First-principles data

PBE0 run on cubic yttria, pair made of an oxygen self-interstitial and a germanium dopant on an yttrium site finished: transition level above valence band (+2/+1) = 1.06 eV
HSE06 run on 4H-silicon carbide, pair made of silicon on the carbon site and a gallium dopant on a silicon site (remark: Ga_Si–Si_C(+1) can rearrange into a lower defect; Ga_Si–Si_C can rearrange into a lower defect) finished: transition level above valence band (+1/0) = 0.62 eV, transition level below conduction band (+1/0) = 2.52 eV
HSE06 run on gallium nitride (GaN), pair made of a phosphorus dopant on a nitrogen site and an iron dopant on a gallium site finished: transition level above valence band (+1/0) = 0.93 eV, transition level below conduction band (+1/0) = 2.27 eV, transition level above valence band (0/-1) = 2.61 eV, transition level below conduction band (0/-1) = 0.59 eV
r2SCAN run on sapphire (aluminum oxide), pair made of a nitrogen dopant on an oxygen site and a carbon dopant on an aluminum site (remark: C_Al–N_O(-4) has rearranged away from the named sites; C_Al–N_O(-4) may not be converged; the host may rearrange around C_Al–N_O(-4)) finished: transition level above valence band (-3/-4) = 6.69 eV
HSE06 run on AlYSr2Te5 [#36], vacancy on the tellurium sublattice, Wyck. 4a, frac. coords. 0 0.5 0.42 (remark: further charges may be stable) finished: transition level above valence band (+2/0) = 0.84 eV, transition level below conduction band (+2/0) = 0.93 eV
HSE06 run on AlScTeO6 [#163], vacancy on the tellurium sublattice (remark: further charges may be stable) finished: transition level above valence band (+3/+1) = 1.47 eV, transition level below conduction band (+3/+1) = 3.82 eV, transition level above valence band (+1/0) = 1.93 eV, transition level below conduction band (+1/0) = 3.37 eV, transition level above valence band (0/-2) = 2.73 eV, transition level below conduction band (0/-2) = 2.57 eV
r2SCAN with HSE06 band edges run on magnesium germanium phosphide (MgGeP2) [#122], magnesium on the germanium site (remark: further charges may be stable) finished: transition level above valence band (-1/-2) = 0.73 eV, transition level below conduction band (-1/-2) = 1.38 eV
r2SCAN with HSE06 band edges run on rock salt cadmium oxide, chlorine dopant on an oxygen site finished: transition level above valence band (+1/0) = 0.89 eV, transition level below conduction band (+1/0) = 0.01 eV